{"compound": "rock-salt BaTe", "space_group": "Fm-3m", "system": "neutral vacancy on the tellurium sublattice, 32-atom cell", "method": "AM05", "remark": "doubtful: the moment doesn't fit the electron count, so bands are partly filled on this k-mesh", "net spin moment of the cell [μB]": 0.755, "largest spin moment on one atom [μB]": 0.016}
{"compound": "TiZrSi2 (100)", "space_group": "Pmn2_1", "system": "7.5 Å film", "method": "DFT (r2SCAN)", "density of states within about 0.2 eV of the Fermi level [states/eV per atom]": 0.525}
{"compound": "Al2GaInO6", "space_group": "R3", "system": "zinc incorporated on the aluminum sublattice (site 2 of 2), 1 in 8", "method": "DFT-PBEsol", "calculated widest gap near the Fermi level [eV]": 2.825, "calculated gap between filled and empty levels [eV]": 0.000}
{"compound": "InCdScO4 (11-20)", "space_group": "R3m", "system": "8.7 Å film", "method": "MACE-MPA-0 (machine-learned potential)", "surface energy [J/m²]": 0.93}
{"compound": "TiZr2NbSi4", "space_group": "Pm", "method": "DFT (LDA)", "density of states within about 0.4 eV of the Fermi level [states/eV per atom]": 0.441}
{"compound": "InScYN3", "space_group": "P3m1", "method": "DFT-PBEsol", "volume [Å³ per atom]": 12.6}
{"compound": "Ga2NAs", "space_group": "P3m1", "method": "DFT-PBEsol", "lattice constant a [Å]": 3.585, "lattice constant c [Å]": 11.91}
{"compound": "Hf4Sr2PbBaO12", "space_group": "P4/mmm", "method": "SCAN", "calculated band gap [eV]": 3.87}
{"compound": "SnGeBi4Te8", "space_group": "Cm", "method": "hybrid DFT (HSE06)", "remark": "doubtful: the step to a band edge, which was taken from another method's bands, may not hold here", "calculated band gap [eV]": 0.23}
{"compound": "Al2GaP3 (010)", "space_group": "Imm2", "system": "17.4 Å film", "method": "PW91", "surface energy [J/m²]": 0.94}
{"compound": "SnNbS4", "system": "aluminum incorporated on the tin sublattice in a sheet, 16.7% Al", "method": "DFT-PBEsol", "height between the outermost atoms [Å]": 3.120, "mean distance from the doped site to its 6 nearest neighbours [Å]": 2.434, "change in area per atom [%]": -1.322}
{"compound": "Ca3GeO", "space_group": "Imma", "system": "Sb substituting for Ge, 1 in 6", "method": "PET-OMat-S (machine-learned potential)", "substitution energy [eV]": -0.68}
{"compound": "SnCdMg2O4", "space_group": "Pm", "system": "neutral vacancy on the oxygen sublattice (next to 2 Cd, 1 Mg and 1 Sn), 32-atom cell", "method": "rev-vdW-DF2", "mean outward shift of the defect site's first shell of neighbours [Å]": -0.094, "largest shift of a host atom [Å]": 0.419}
{"compound": "HfTiN", "space_group": "Cmmm", "system": "O substituting for N (next to 4 Hf and 2 Ti), 1 in 8", "method": "DFT-PBE", "lattice constant a [Å]": 7.039, "lattice constant b [Å]": 7.548, "lattice constant c [Å]": 3.149, "mean distance from the doped site to its 6 nearest neighbours [Å]": 2.213, "change in volume per atom [%]": 0.018}
{"compound": "Li6CdTl5", "space_group": "P3m1", "system": "Al substituting for Li (site 6 of 6), 16.7% Al", "method": "DFT-PBEsol", "density of states within about 0.4 eV of the Fermi level [states/eV per atom]": 0.328}
{"compound": "Ge2PBr", "space_group": "Pmn2_1", "method": "DFT (r2SCAN)", "hole mass (harmonic mean over directions) [m_e]": 0.414}